Simulation summary

vdW-DF2 run on Pd(111) with adsorbed ZrCl4 and no other surface species or termination layer, associative (non-dissociative) adsorption at 0.95 nm⁻² finished: shortest bond length between an Zr atom of the adsorbate and an Pd atom of the surface = 2.95 angstrom